Relaxed structures from a DFT study of Pd at the coincidence interface of Mo(110) with N-terminated TiN(111)

They can include metastable forms and reference structures, such as a clean host or a free molecule. Learned potentials proposed many of the starting structures, and made any amorphous part.

A periodic cell (Mo82N52PdTi39), relaxed in r2SCAN with the first 40 atoms held:
174
Lattice="7.2762 2.5725 0 -1.819 12.8626 0 -0.2757 -3.5504 21.373" pbc="T T T"
Ti 0.015 -1.74 17.378
Ti 2.944 -1.738 17.407
Ti 1.447 0.794 17.412
Ti 4.363 0.821 17.388
Ti 2.827 3.326 17.446
Ti 5.783 3.336 17.439
Ti 4.052 11.103 17.44
Ti -0.108 3.313 17.484
Ti 4.223 5.902 17.507
Ti -0.28 8.522 17.497
Ti 1.272 5.947 17.57
Ti 2.655 8.497 17.606
Ti 5.615 8.504 17.551
N -0.018 -0.075 18.58
N 2.939 -0.001 18.638
N 1.364 2.379 18.619
N 4.292 2.438 18.578
N 1.493 -2.5 18.743
N 5.896 0.07 18.739
N 2.763 4.922 18.721
N 5.657 4.893 18.734
N -0.099 4.889 18.769
N 4.308 7.502 18.804
N 2.532 10.395 18.79
N 5.403 10.395 18.83
N 1.118 7.726 18.938
Mo 1.327 3.854 20.045
Mo 0.167 -1.526 20.117
Mo 2.932 -1.48 20.129
Mo 4.039 3.883 20.07
Mo 5.771 6.43 20.092
Mo 2.882 6.502 20.074
Mo -0.609 1.146 20.228
Mo 2.06 1.147 20.243
Mo 4.737 1.131 20.185
Mo -0.511 8.806 20.2
Mo 3.935 11.397 20.162
Mo 0.17 6.25 20.304
Mo 4.79 8.903 20.287
Mo 2.164 9.014 20.381
Mo 1.46 3.451 1.009
Mo 4.171 3.456 1.035
Mo 6.893 3.454 1.048
Mo 5.99 6.044 0.97
Mo 0.523 6.067 1.009
Mo 3.246 6.063 0.97
Mo 2.362 8.625 1.023
Mo 5.071 8.648 1.016
Mo 2.332 0.899 1.078
Mo -0.388 8.601 1.103
Mo -1.298 11.196 1.116
Mo 1.437 11.174 1.128
Mo 4.169 11.168 1.111
Mo 3.259 13.782 1.147
Mo -0.378 4.763 3.248
Mo 0.493 2.203 3.279
Mo 3.216 2.197 3.292
Mo 5.95 2.199 3.298
Mo 2.342 4.774 3.258
Mo 5.043 4.776 3.28
Mo 1.458 7.326 3.281
Mo 4.183 7.331 3.267
Mo 0.517 9.891 3.319
Mo 3.259 9.895 3.298
Mo 5.992 9.89 3.302
Mo -0.416 12.477 3.304
Mo 2.32 12.473 3.322
Mo 5.063 12.463 3.339
Mo 2.314 0.898 5.501
Mo 5.036 0.89 5.503
Mo 1.43 3.496 5.49
Mo 4.147 3.497 5.491
Mo 6.87 3.485 5.492
Mo 0.522 6.042 5.495
Mo 5.985 6.069 5.514
Mo -0.391 8.6 5.537
Mo 2.342 8.623 5.488
Mo 5.065 8.611 5.514
Mo -1.34 11.18 5.503
Mo 1.391 11.177 5.509
Mo 4.121 11.175 5.519
Mo 3.236 6.076 5.551
Mo 1.327 -0.414 7.725
Mo 0.544 2.223 7.725
Mo 3.218 2.16 7.699
Mo 5.899 2.157 7.7
Mo 5.146 4.816 7.741
Mo -0.254 4.877 7.73
Mo 5.918 9.922 7.742
Mo 2.235 12.42 7.744
Mo 2.459 4.794 7.764
Pd 1.398 7.405 7.837
Mo 4.247 7.358 7.763
Mo 3.158 9.82 7.767
Mo 0.385 9.923 7.756
Mo 4.953 12.425 7.761
Mo 4.587 0.763 10.024
Mo -0.2 8.439 9.996
Mo 5.627 8.446 10.049
Mo 1.303 11.026 10.007
Mo 4.162 11.02 10.015
Mo -1.608 11.07 10.023
Mo 1.606 0.757 10.068
Mo -0.135 3.306 10.057
Mo 2.863 3.29 10.06
Mo 5.882 3.301 10.065
Mo 1.28 5.83 10.057
Mo 4.204 5.876 10.086
Mo 2.719 8.445 10.075
N 0.088 -0.053 11.292
N 3.064 -0.082 11.28
N 1.381 2.537 11.312
N 4.378 2.529 11.293
N -0.173 5.055 11.344
N 2.751 5.06 11.35
N 5.713 5.079 11.346
N 1.234 7.598 11.336
N -0.198 10.168 11.296
N 2.709 10.168 11.329
N 5.618 10.181 11.322
N 4.171 12.761 11.293
N 4.173 7.615 11.353
Ti 1.534 -0.935 12.513
Ti 2.911 1.661 12.516
Ti 5.863 1.653 12.515
Ti 2.654 11.912 12.54
Ti -0.043 1.669 12.551
Ti 1.328 4.225 12.6
Ti 4.278 4.238 12.578
Ti -0.186 6.771 12.6
Ti 2.727 6.781 12.594
Ti 5.667 6.787 12.607
Ti -1.698 9.331 12.563
Ti 1.231 9.322 12.577
Ti 4.161 9.335 12.606
N 0.076 -1.802 13.727
N 1.469 0.776 13.718
N 4.409 0.775 13.715
N 5.79 3.351 13.733
N 1.188 11.052 13.749
N -0.11 3.356 13.784
N 2.84 3.352 13.755
N 1.285 5.928 13.811
N 4.221 5.93 13.8
N -0.226 8.479 13.792
N 2.699 8.479 13.808
N 5.63 8.491 13.814
N 4.12 11.048 13.775
Ti 0.013 -0.085 14.971
Ti 2.954 -0.09 14.981
Ti 5.886 -0.098 14.995
Ti 1.391 2.476 14.984
Ti 4.341 2.485 14.979
Ti 2.775 5.048 15.033
Ti 5.724 5.046 15.006
Ti -0.277 10.194 15.022
Ti 2.66 10.193 15.044
Ti -0.163 5.048 15.07
Ti 1.248 7.623 15.095
Ti 4.174 7.625 15.088
Ti 5.595 10.198 15.069
N 1.488 -0.928 16.182
N 4.422 -0.927 16.214
N -0.059 1.627 16.209
N 2.885 1.636 16.181
N 5.826 1.642 16.174
N 4.274 4.2 16.236
N -1.737 9.355 16.248
N 1.324 4.204 16.281
N -0.206 6.769 16.338
N 2.726 6.771 16.341
N 5.665 6.768 16.306
N 1.208 9.346 16.3
N 4.128 9.34 16.334

A periodic cell (Mo82N52PdTi39), relaxed in r2SCAN with the first 40 atoms held:
174
Lattice="7.2762 2.5725 0 -1.819 12.8626 0 -0.2757 -3.5504 21.373" pbc="T T T"
Ti 0.015 -1.74 17.378
Ti 2.944 -1.738 17.407
Ti 1.447 0.794 17.412
Ti 4.363 0.821 17.388
Ti 2.827 3.326 17.446
Ti 5.783 3.336 17.439
Ti 4.052 11.103 17.44
Ti -0.108 3.313 17.484
Ti 4.223 5.902 17.507
Ti -0.28 8.522 17.497
Ti 1.272 5.947 17.57
Ti 2.655 8.497 17.606
Ti 5.615 8.504 17.551
N -0.018 -0.075 18.58
N 2.939 -0.001 18.638
N 1.364 2.379 18.619
N 4.292 2.438 18.578
N 1.493 -2.5 18.743
N 5.896 0.07 18.739
N 2.763 4.922 18.721
N 5.657 4.893 18.734
N -0.099 4.889 18.769
N 4.308 7.502 18.804
N 2.532 10.395 18.79
N 5.403 10.395 18.83
N 1.118 7.726 18.938
Mo 1.327 3.854 20.045
Mo 0.167 -1.526 20.117
Mo 2.932 -1.48 20.129
Mo 4.039 3.883 20.07
Mo 5.771 6.43 20.092
Mo 2.882 6.502 20.074
Mo -0.609 1.146 20.228
Mo 2.06 1.147 20.243
Mo 4.737 1.131 20.185
Mo -0.511 8.806 20.2
Mo 3.935 11.397 20.162
Mo 0.17 6.25 20.304
Mo 4.79 8.903 20.287
Mo 2.164 9.014 20.381
Mo 1.452 3.437 1.008
Mo 4.167 3.442 1.037
Mo 5.985 6.035 0.968
Mo 0.516 6.057 1.007
Mo 3.238 6.054 0.969
Mo 2.357 8.617 1.021
Mo 5.067 8.636 1.015
Mo 2.326 0.886 1.078
Mo 6.889 3.443 1.051
Mo -0.393 8.592 1.103
Mo -1.304 11.185 1.12
Mo 1.432 11.164 1.126
Mo 4.16 11.16 1.111
Mo 3.249 13.771 1.148
Mo 2.325 4.75 3.245
Mo 0.475 2.175 3.275
Mo 3.197 2.179 3.303
Mo 5.937 2.171 3.295
Mo -0.392 4.738 3.261
Mo 5.031 4.748 3.266
Mo 1.439 7.307 3.278
Mo 4.172 7.307 3.269
Mo 0.51 9.874 3.32
Mo 3.249 9.875 3.304
Mo 5.981 9.873 3.294
Mo -0.422 12.457 3.31
Mo 2.3 12.462 3.335
Mo 5.049 12.451 3.336
Mo 2.259 0.886 5.537
Mo 6.815 3.427 5.464
Mo 1.397 3.466 5.505
Mo 4.118 3.46 5.488
Mo 0.503 6.019 5.501
Mo 3.219 6.025 5.493
Mo 5.974 6.003 5.53
Mo -0.415 8.586 5.521
Mo 2.321 8.589 5.504
Mo 5.049 8.588 5.5
Mo -1.346 11.152 5.513
Mo 1.393 11.15 5.516
Mo 4.122 11.157 5.521
Mo 3.198 13.728 5.519
Mo 1.348 -0.502 7.718
Pd 0.441 2.074 7.737
Mo 3.216 2.148 7.71
Mo 5.896 2.166 7.718
Mo 2.312 4.73 7.737
Mo -0.39 4.794 7.743
Mo 4.944 4.766 7.739
Mo 1.442 7.321 7.738
Mo 4.172 7.336 7.717
Mo -1.304 7.321 7.751
Mo 0.48 9.838 7.765
Mo 3.23 9.863 7.763
Mo 2.236 12.424 7.752
Mo 4.982 12.416 7.765
Mo 1.686 0.786 10.012
Mo 4.6 0.767 10.033
Mo -0.126 3.384 10.043
Mo -0.213 8.447 10.043
Mo 2.673 8.438 10.04
Mo 1.307 11.044 10.024
Mo 4.183 11.03 10.034
Mo -1.585 11.062 10.005
Mo 2.923 3.282 10.082
Mo 5.91 3.331 10.08
Mo 1.27 5.861 10.078
Mo 4.223 5.883 10.066
Mo 5.576 8.437 10.051
N 3.069 -0.071 11.292
N 0.131 -0.048 11.267
N 1.405 2.547 11.291
N 4.419 2.531 11.302
N 2.769 5.085 11.343
N 5.722 5.11 11.324
N -0.188 10.193 11.312
N 2.711 10.171 11.33
N 5.612 10.17 11.343
N 4.194 12.779 11.301
N -0.198 5.072 11.355
N 1.236 7.609 11.356
N 4.147 7.626 11.353
Ti 1.545 -0.918 12.513
Ti -0.024 1.674 12.528
Ti 2.915 1.68 12.513
Ti 5.878 1.658 12.515
Ti 2.664 11.921 12.534
Ti 1.337 4.231 12.573
Ti 4.287 4.253 12.576
Ti -0.19 6.769 12.626
Ti 2.737 6.786 12.613
Ti 5.677 6.784 12.597
Ti -1.687 9.337 12.571
Ti 1.237 9.34 12.594
Ti 4.162 9.34 12.609
N 0.083 -1.793 13.731
N 1.477 0.788 13.712
N 4.417 0.786 13.716
N 2.848 3.361 13.75
N 5.805 3.362 13.724
N -0.1 3.362 13.777
N 1.287 5.926 13.813
N 4.226 5.936 13.804
N -0.222 8.482 13.799
N 2.7 8.486 13.818
N 5.628 8.492 13.818
N 1.195 11.062 13.753
N 4.123 11.057 13.778
Ti 0.021 -0.075 14.971
Ti 2.961 -0.086 14.979
Ti 5.889 -0.09 15.001
Ti 1.399 2.48 14.978
Ti 4.355 2.495 14.978
Ti 2.777 5.05 15.032
Ti 5.728 5.05 15.002
Ti -0.277 10.2 15.021
Ti -0.161 5.052 15.07
Ti 1.248 7.627 15.098
Ti 4.178 7.629 15.093
Ti 2.662 10.197 15.05
Ti 5.597 10.204 15.072
N 1.491 -0.923 16.183
N 4.425 -0.924 16.214
N -0.056 1.633 16.206
N 2.89 1.641 16.178
N 5.831 1.647 16.173
N 4.276 4.203 16.236
N 1.325 4.204 16.28
N -0.206 6.77 16.34
N 2.727 6.772 16.342
N 5.667 6.769 16.306
N 1.208 9.349 16.302
N 4.129 9.342 16.337
N -1.734 9.358 16.251

A periodic cell (Mo82N52PdTi39), relaxed in r2SCAN with the first 40 atoms held:
174
Lattice="7.2762 2.5725 0 -1.819 12.8626 0 -0.2757 -3.5504 21.373" pbc="T T T"
Ti 0.015 -1.74 17.378
Ti 2.944 -1.738 17.407
Ti 1.447 0.794 17.412
Ti 4.363 0.821 17.388
Ti 2.827 3.326 17.446
Ti 5.783 3.336 17.439
Ti 4.052 11.103 17.44
Ti -0.108 3.313 17.484
Ti 4.223 5.902 17.507
Ti -0.28 8.522 17.497
Ti 1.272 5.947 17.57
Ti 2.655 8.497 17.606
Ti 5.615 8.504 17.551
N -0.018 -0.075 18.58
N 2.939 -0.001 18.638
N 1.364 2.379 18.619
N 4.292 2.438 18.578
N 1.493 -2.5 18.743
N 5.896 0.07 18.739
N 2.763 4.922 18.721
N 5.657 4.893 18.734
N -0.099 4.889 18.769
N 4.308 7.502 18.804
N 2.532 10.395 18.79
N 5.403 10.395 18.83
N 1.118 7.726 18.938
Mo 1.327 3.854 20.045
Mo 0.167 -1.526 20.117
Mo 2.932 -1.48 20.129
Mo 4.039 3.883 20.07
Mo 5.771 6.43 20.092
Mo 2.882 6.502 20.074
Mo -0.609 1.146 20.228
Mo 2.06 1.147 20.243
Mo 4.737 1.131 20.185
Mo -0.511 8.806 20.2
Mo 3.935 11.397 20.162
Mo 0.17 6.25 20.304
Mo 4.79 8.903 20.287
Mo 2.164 9.014 20.381
Mo 1.464 3.442 1.005
Mo 4.177 3.447 1.032
Mo 6.901 3.445 1.045
Mo 5.997 6.039 0.966
Mo 0.529 6.059 1.001
Mo 3.249 6.056 0.966
Mo 2.367 8.621 1.017
Mo 5.076 8.639 1.009
Mo 2.335 0.891 1.076
Mo -0.383 8.595 1.097
Mo -1.293 11.189 1.117
Mo 1.442 11.17 1.121
Mo 4.173 11.161 1.107
Mo 3.263 13.776 1.144
Mo -0.37 4.748 3.246
Mo 2.348 4.753 3.248
Mo 0.5 2.185 3.273
Mo 3.225 2.185 3.291
Mo 5.96 2.187 3.297
Mo 5.058 4.753 3.264
Mo 1.464 7.313 3.27
Mo 4.188 7.319 3.251
Mo 0.529 9.883 3.312
Mo 3.268 9.884 3.292
Mo 6.004 9.881 3.285
Mo -0.403 12.467 3.302
Mo 2.329 12.467 3.315
Mo 5.067 12.462 3.324
Mo 2.327 0.888 5.504
Mo 1.429 3.473 5.487
Mo 4.156 3.473 5.485
Mo 6.882 3.464 5.498
Mo 0.537 6.027 5.487
Mo 3.256 6.033 5.5
Mo 5.985 6.037 5.496
Mo -0.397 8.596 5.499
Mo 2.344 8.59 5.494
Mo 5.068 8.592 5.476
Mo -1.324 11.168 5.503
Mo 1.422 11.172 5.497
Mo 4.144 11.17 5.507
Mo 3.235 13.739 5.507
Mo 1.353 -0.446 7.729
Mo 5.919 2.142 7.711
Mo 0.537 2.194 7.731
Mo 3.223 2.164 7.699
Mo -0.336 4.803 7.716
Mo 2.397 4.796 7.728
Mo 5.115 4.784 7.736
Mo 1.467 7.34 7.72
Mo 4.187 7.338 7.724
Mo 5.952 9.833 7.668
Mo 0.516 9.911 7.688
Mo 2.277 12.425 7.745
Mo 3.241 9.866 7.767
Mo 4.993 12.423 7.772
Pd -0.237 8.452 9.649
Mo 4.566 0.755 10.039
Mo 1.292 11.035 10.019
Mo 1.602 0.761 10.059
Mo -0.143 3.316 10.062
Mo 2.848 3.304 10.062
Mo 5.877 3.306 10.071
Mo 1.264 5.893 10.085
Mo 4.186 5.891 10.063
Mo 2.661 8.414 10.075
Mo 5.55 8.455 10.061
Mo 4.184 11.007 10.062
Mo -1.58 11.059 10.052
N 3.051 -0.068 11.289
N 0.084 -0.038 11.293
N 1.375 2.541 11.314
N 4.371 2.536 11.29
N -0.206 5.071 11.341
N 2.753 5.066 11.35
N 5.69 5.1 11.336
N 2.687 10.168 11.336
N 4.165 12.768 11.297
N 4.158 7.608 11.365
N 5.558 10.145 11.428
N -0.201 10.273 11.415
N 1.284 7.578 11.458
Ti 1.522 -0.894 12.532
Ti 2.908 1.685 12.534
Ti 5.861 1.653 12.516
Ti -1.698 9.323 12.545
Ti 1.183 9.338 12.546
Ti 2.646 11.924 12.539
Ti -0.05 1.684 12.559
Ti 1.319 4.238 12.591
Ti 4.275 4.242 12.577
Ti -0.208 6.804 12.56
Ti 2.744 6.771 12.62
Ti 5.667 6.792 12.617
Ti 4.121 9.328 12.618
N 0.07 -1.793 13.735
N 1.464 0.808 13.741
N 4.406 0.782 13.719
N 5.789 3.353 13.734
N -0.111 3.369 13.79
N 2.833 3.366 13.76
N 1.277 5.928 13.818
N 4.235 5.923 13.824
N -0.238 8.482 13.806
N 2.675 8.472 13.836
N 5.614 8.495 13.821
N 1.185 11.066 13.762
N 4.107 11.051 13.78
Ti 0.01 -0.072 14.98
Ti 2.952 -0.082 14.989
Ti 5.88 -0.093 14.998
Ti 1.387 2.487 14.987
Ti 4.343 2.492 14.982
Ti 2.777 5.044 15.041
Ti 5.721 5.05 15.011
Ti -0.283 10.205 15.027
Ti -0.168 5.053 15.071
Ti 1.246 7.621 15.106
Ti 4.171 7.619 15.108
Ti 2.652 10.189 15.055
Ti 5.588 10.195 15.078
N 1.486 -0.923 16.185
N 4.419 -0.925 16.215
N -0.059 1.632 16.214
N 2.884 1.644 16.185
N 5.825 1.645 16.177
N 4.277 4.2 16.243
N -1.74 9.356 16.249
N 1.322 4.209 16.287
N -0.211 6.77 16.343
N 2.722 6.768 16.346
N 5.667 6.769 16.311
N 1.2 9.347 16.304
N 4.123 9.339 16.338

A slab (Mo82N52PdTi39), relaxed in r2SCAN with the first 40 atoms held:
174
Lattice="7.2762 2.5725 0 -1.819 12.8626 0 0 0 32.88" pbc="T T F"
Ti 1.447 0.794 12.41
Ti 2.827 3.326 12.444
Ti 5.783 3.336 12.438
Ti 1.125 11.125 12.406
Ti 4.052 11.103 12.439
Ti 2.544 13.684 12.387
Ti 5.472 13.695 12.376
Ti -0.108 3.313 12.483
Ti 4.223 5.902 12.506
Ti -0.28 8.522 12.495
Ti 5.615 8.504 12.55
Ti 1.272 5.947 12.568
Ti 2.655 8.497 12.605
N 1.364 2.379 13.618
N 4.292 2.438 13.577
N 1.12 12.862 13.637
N 5.439 15.36 13.578
N 2.763 4.922 13.72
N 5.657 4.893 13.733
N -0.326 10.363 13.742
N 4.077 12.933 13.737
N -0.099 4.889 13.768
N 4.308 7.502 13.803
N 2.532 10.395 13.789
N 5.403 10.395 13.829
N 1.118 7.726 13.937
Mo 1.327 3.854 15.044
Mo 4.039 3.883 15.068
Mo 5.771 6.43 15.09
Mo 2.882 6.502 15.072
Mo 1.113 11.383 15.127
Mo 5.624 13.909 15.115
Mo 2.06 1.147 15.241
Mo 6.667 3.719 15.226
Mo -0.511 8.806 15.199
Mo 3.935 11.397 15.161
Mo 2.918 13.994 15.183
Mo 0.17 6.25 15.302
Mo 4.79 8.903 15.285
Mo 2.164 9.014 15.379
N 1.363 2.516 6.519
N 4.303 2.508 6.507
N 5.699 5.094 6.538
N -0.303 10.194 6.533
N 1.09 12.778 6.503
N 4.032 12.771 6.515
N 5.425 15.36 6.5
N -0.176 5.085 6.577
N 2.76 5.092 6.558
N 1.231 7.635 6.587
N 4.165 7.645 6.587
N 2.636 10.193 6.555
N 5.572 10.198 6.574
Ti -0.105 1.63 7.283
Ti 2.834 1.625 7.273
Ti 1.299 4.21 7.331
Ti 4.235 4.208 7.304
Ti -0.384 11.911 7.28
Ti 2.557 11.912 7.297
Ti 5.498 11.915 7.321
Ti 3.953 14.485 7.273
Ti -0.235 6.782 7.384
Ti 2.702 6.784 7.379
Ti 5.639 6.787 7.36
Ti 1.163 9.346 7.35
Ti 4.104 9.35 7.372
N 1.432 0.797 8.807
N 2.82 3.378 8.849
N 5.766 3.375 8.823
N 1.159 11.055 8.845
N 2.554 13.647 8.806
N 5.497 13.635 8.82
N -0.118 3.372 8.877
N 1.287 5.933 8.917
N 4.218 5.938 8.901
N -0.246 8.485 8.899
N 2.691 8.492 8.92
N 5.625 8.498 8.921
N 4.093 11.053 8.873
Ti 1.372 2.463 9.946
Ti 5.439 15.339 9.95
Ti 4.321 2.474 9.951
Ti 5.705 5.048 9.968
Ti 2.76 5.055 10.001
Ti -0.303 10.201 9.984
Ti 2.642 10.196 10.017
Ti 5.59 10.205 10.05
Ti 1.105 12.769 9.954
Ti 4.034 12.773 9.964
Ti -0.167 5.066 10.059
Ti 1.248 7.634 10.095
Ti 4.177 7.643 10.088
N -0.066 1.634 11.197
N 2.874 1.64 11.173
N 4.273 4.204 11.227
N -0.345 11.934 11.176
N 2.589 11.936 11.207
N 5.526 11.935 11.243
N 3.993 14.505 11.169
N 1.329 4.204 11.272
N -0.211 6.778 11.333
N 2.728 6.773 11.337
N 5.67 6.769 11.3
N 1.194 9.359 11.294
N 4.12 9.353 11.329
Mo 2.982 2.507 17.338
Mo 5.729 2.488 17.342
Mo 0.26 2.51 17.376
Mo 2.099 5.074 17.389
Mo 4.808 5.092 17.382
Mo -0.625 12.756 17.375
Mo 2.093 12.762 17.409
Mo 4.812 12.763 17.418
Mo -0.646 5.049 17.469
Mo 1.177 7.625 17.494
Mo 3.909 7.618 17.485
Mo 0.249 10.21 17.452
Mo 2.995 10.229 17.516
Mo 5.718 10.217 17.495
Mo 2.084 1.207 19.625
Mo 1.201 3.772 19.637
Mo 3.925 3.772 19.627
Mo 6.644 3.776 19.619
Mo 2.977 14.07 19.646
Mo 0.274 6.34 19.683
Mo 3.009 6.341 19.661
Mo 5.74 6.337 19.654
Mo -0.666 8.918 19.673
Mo 2.068 8.922 19.692
Mo 4.81 8.915 19.694
Mo -1.58 11.498 19.661
Mo 1.144 11.499 19.663
Mo 3.881 11.504 19.682
Mo 0.263 2.484 21.856
Mo 2.989 2.488 21.876
Mo 5.712 2.474 21.897
Mo 2.092 5.046 21.881
Mo -0.642 5.058 21.879
Mo 4.816 5.052 21.864
Mo 1.173 7.636 21.894
Mo 3.905 7.629 21.887
Mo 0.254 10.222 21.9
Mo 2.987 10.211 21.88
Mo 5.72 10.221 21.905
Mo -0.649 12.794 21.864
Mo 2.082 12.81 21.887
Mo 4.812 12.794 21.895
Mo 2.116 1.204 24.101
Mo 1.179 3.783 24.092
Mo 3.936 3.759 24.132
Mo 6.638 3.799 24.058
Mo 3.002 6.345 24.124
Mo 0.275 6.351 24.122
Mo 5.737 6.354 24.139
Mo -0.683 8.92 24.138
Mo 4.807 8.916 24.139
Mo 1.156 11.498 24.067
Mo 3.841 11.5 24.087
Mo 2.075 8.925 24.151
Mo -1.573 11.587 24.182
Mo 2.998 14.05 24.16
Mo 0.301 2.423 26.224
Mo 3.001 2.6 26.185
Mo 2.102 5.048 26.23
Mo 4.869 5.063 26.202
Mo 3.877 7.649 26.247
Mo 5.734 10.091 26.219
Mo 0.248 10.232 26.198
Mo 2.942 10.229 26.193
Mo -0.623 5.043 26.261
Mo 1.174 7.626 26.256
Pd 4.683 12.669 26.293
Mo 0.407 12.752 26.417
Mo 5.264 15.355 26.435

A slab (Mo82N52PdTi39), relaxed in r2SCAN with the first 40 atoms held:
174
Lattice="7.2762 2.5725 0 -1.819 12.8626 0 0 0 32.88" pbc="T T F"
Ti 1.447 0.794 12.41
Ti 2.827 3.326 12.444
Ti 5.783 3.336 12.438
Ti 1.125 11.125 12.406
Ti 4.052 11.103 12.439
Ti 2.544 13.684 12.387
Ti 5.472 13.695 12.376
Ti -0.108 3.313 12.483
Ti 4.223 5.902 12.506
Ti -0.28 8.522 12.495
Ti 5.615 8.504 12.55
Ti 1.272 5.947 12.568
Ti 2.655 8.497 12.605
N 1.364 2.379 13.618
N 4.292 2.438 13.577
N 1.12 12.862 13.637
N 5.439 15.36 13.578
N 2.763 4.922 13.72
N 5.657 4.893 13.733
N -0.326 10.363 13.742
N 4.077 12.933 13.737
N -0.099 4.889 13.768
N 4.308 7.502 13.803
N 2.532 10.395 13.789
N 5.403 10.395 13.829
N 1.118 7.726 13.937
Mo 1.327 3.854 15.044
Mo 4.039 3.883 15.068
Mo 5.771 6.43 15.09
Mo 2.882 6.502 15.072
Mo 1.113 11.383 15.127
Mo 5.624 13.909 15.115
Mo 2.06 1.147 15.241
Mo 6.667 3.719 15.226
Mo -0.511 8.806 15.199
Mo 3.935 11.397 15.161
Mo 2.918 13.994 15.183
Mo 0.17 6.25 15.302
Mo 4.79 8.903 15.285
Mo 2.164 9.014 15.379
N 1.363 2.516 6.519
N 4.303 2.508 6.507
N 5.698 5.094 6.538
N -0.303 10.194 6.533
N 1.09 12.778 6.503
N 4.032 12.771 6.515
N 5.425 15.36 6.5
N -0.176 5.085 6.577
N 2.76 5.092 6.558
N 1.231 7.635 6.587
N 4.165 7.645 6.587
N 2.636 10.193 6.555
N 5.572 10.198 6.574
Ti -0.105 1.63 7.283
Ti 2.834 1.625 7.273
Ti 1.299 4.21 7.331
Ti 4.235 4.208 7.304
Ti -0.384 11.911 7.28
Ti 2.557 11.912 7.297
Ti 5.498 11.915 7.321
Ti 3.953 14.485 7.274
Ti -0.235 6.782 7.385
Ti 2.702 6.784 7.379
Ti 5.639 6.787 7.36
Ti 1.163 9.346 7.35
Ti 4.104 9.35 7.372
N 1.432 0.797 8.807
N 2.82 3.378 8.849
N 5.766 3.375 8.822
N 1.159 11.055 8.845
N 2.554 13.647 8.806
N 5.497 13.635 8.82
N -0.118 3.372 8.877
N 1.287 5.933 8.917
N 4.218 5.938 8.901
N -0.246 8.485 8.899
N 2.691 8.492 8.92
N 5.625 8.498 8.921
N 4.093 11.053 8.873
Ti 1.372 2.464 9.946
Ti 5.439 15.339 9.95
Ti 4.321 2.475 9.951
Ti 5.705 5.048 9.968
Ti 2.76 5.056 10.001
Ti -0.303 10.201 9.984
Ti 2.642 10.196 10.017
Ti 5.59 10.205 10.049
Ti 1.105 12.769 9.954
Ti 4.034 12.773 9.964
Ti -0.167 5.067 10.06
Ti 1.248 7.635 10.095
Ti 4.176 7.643 10.089
N -0.066 1.634 11.197
N 2.874 1.64 11.173
N 4.273 4.204 11.227
N -0.345 11.935 11.176
N 2.589 11.936 11.207
N 5.526 11.935 11.243
N 3.993 14.505 11.169
N 1.329 4.203 11.272
N -0.212 6.778 11.333
N 2.728 6.773 11.337
N 5.67 6.769 11.3
N 1.194 9.359 11.294
N 4.12 9.353 11.329
Mo 2.983 2.507 17.339
Mo 5.729 2.489 17.34
Mo 0.26 2.511 17.377
Mo 2.102 5.072 17.387
Mo 4.808 5.093 17.383
Mo -0.623 12.756 17.376
Mo 2.095 12.763 17.408
Mo 4.816 12.762 17.417
Mo -0.645 5.049 17.47
Mo 1.175 7.623 17.492
Mo 3.908 7.619 17.485
Mo 0.256 10.207 17.454
Mo 2.998 10.228 17.518
Mo 5.718 10.217 17.492
Mo 2.086 1.204 19.627
Mo 1.201 3.77 19.636
Mo 3.924 3.772 19.626
Mo 6.644 3.777 19.621
Mo 2.979 14.068 19.645
Mo 0.275 6.335 19.678
Mo 3.004 6.342 19.664
Mo 5.741 6.335 19.655
Mo -0.658 8.917 19.678
Mo 2.08 8.923 19.7
Mo 4.816 8.912 19.692
Mo -1.578 11.503 19.651
Mo 1.146 11.499 19.665
Mo 3.881 11.502 19.684
Mo 0.265 2.481 21.857
Mo 2.985 2.486 21.872
Mo 5.708 2.479 21.886
Mo 2.093 5.046 21.884
Mo -0.64 5.06 21.888
Mo 4.814 5.053 21.86
Mo 1.176 7.627 21.893
Mo 3.913 7.627 21.892
Mo 0.269 10.222 21.894
Mo 2.996 10.209 21.89
Mo 5.726 10.213 21.897
Mo -0.642 12.784 21.875
Mo 2.081 12.802 21.892
Mo 4.817 12.796 21.873
Mo 2.102 1.19 24.109
Mo 1.189 3.78 24.098
Mo 3.929 3.759 24.13
Mo 6.633 3.796 24.052
Mo 3.002 6.347 24.132
Mo 5.75 6.342 24.13
Mo 0.274 6.354 24.139
Mo -0.666 8.924 24.131
Mo 2.061 8.888 24.125
Mo 4.793 8.917 24.148
Mo -1.581 11.52 24.131
Mo 1.181 11.454 24.105
Mo 3.897 11.519 24.089
Mo 2.987 14.071 24.136
Mo 0.317 2.442 26.224
Mo 3.017 2.579 26.191
Mo 2.112 5.061 26.231
Mo 4.845 5.062 26.22
Mo 3.976 7.586 26.244
Mo 1.18 7.668 26.241
Mo 5.732 10.185 26.221
Mo 4.695 12.614 26.207
Mo -0.625 5.052 26.253
Mo -0.003 10.257 26.268
Pd 2.796 10.357 26.289
Mo 0.518 12.746 26.387
Mo 5.289 15.34 26.387
